DFT results

crystal  case  functional  Ti 4s character of the excess-electron orbital in the relaxed anion [%]  Ti 3d character of the excess-electron orbital in the relaxed anion [%]  excess-electron MO fraction outside the free atoms' occupied AO shells (optimized anion) [%]  root-mean-square orbital radius r_rms of the excess electron (relaxed anion) [angstrom]
gaseous TiOI  name: iodooxotitanium  ωB97M-V//ωB97X-D3(BJ)  58  19  16  2.1
gaseous Ti(NMe2)(OH)  name: (dimethylamido)(hydroxo)titanium  ωB97M-V//ωB97X-D3(BJ)  59  24  14  2.7
gaseous Ti(NH2)  name: amidotitanium  ωB97M-V//ωB97X-D3(BJ)  76  4  18  2.8